First-principles data

clean anatase TiO₂(001), etch step CF4(g) → CF3 (on 1 O and 1 Ti) + F (on 1 Ti) (CF4 breaking its C-F bond), 1.28 nm² cell | r2SCAN+rVV10 (remark: the saddle covers only a later part of the step) | zero-point correction to the activation barrier (from the adsorbed state) -0.02 eV | zero-point correction to the transition-state energy (relative to the separated reactants) 0.00 eV
5-fold site of α-AlF₃(01-12), ligand transfer F* + SiCl2(CH3)2 → Cl* + SiFCl(CH3)2, which hands Cl to a top Al atom (originally bonded to 5 F), 1.92 nm² cell | r2SCAN+rVV10 | zero-point correction to the activation barrier (from the adsorbed state) 0.01 eV | zero-point correction to the transition-state energy (relative to the separated reactants) 0.03 eV | zero-point correction to the adsorption energy before reaction 0.02 eV
stepped Si(001)-(2×1) (rebonded SB steps, otherwise clean), reaction H* + H* → H2(g) (recombinative desorption) at the two atoms of the upper terrace's last dimer (Si-H and Ge-H), 4.73 nm² cell | r2SCAN+rVV10 (remark: the steps were kept buckled, though a level form with spins is lower in some methods) | zero-point correction to the activation barrier -0.10 eV
amorphous InGaZnO₄ surface with an OH density of 6.9 nm⁻², reaction O-H* + Si(OEt)4 → O-Si(OEt)3* + EtOH (first ligand exchange), 1.16 nm² cell | r2SCAN+rVV10 (remark: a more strongly bound state lies off this path; one patch of a glass that a learned potential made) | zero-point correction to the activation barrier (from the adsorbed state) -0.08 eV | zero-point correction to the adsorption energy before reaction 0.00 eV